substitutional Ag on the Ni site 0.7 Å below the Ni-terminated δ-Ni2Si(100) surface, lattice parameters b < a < c, Ag moves off the lattice site on relaxation by RPBE on rescaled rev-vdW-DF2 geometries (remark: the same calculation in rev-vdW-DF2 missed its lab check on pure metals) → segregation energy (from the like site 3.8 Å deep, negative if this site is favored) -1.31 eV
hafnium metal (space group P6_3/mmc, #194), scandium on a hafnium site at an I2-type (0001) stacking fault by r2SCAN meta-GGA (remark: not checked against measurements) → segregation energy (on the site nearest the fault plane, negative if bound) 0.116 eV, segregation energy (on the lowest site near the fault, negative if bound) 0.034 eV